Computed values

amorphous InGaZnO4 (cooled at 3 K/ps), Zn atom (bonded to 4 O at 1.91 to 2.02 Å), defect-free, quenched sample 4 by r2SCAN with semicore states (remark: such values missed their lab check; a learned potential made the glass) => ⁶⁷Zn quadrupolar coupling constant C_Q -18.4 MHz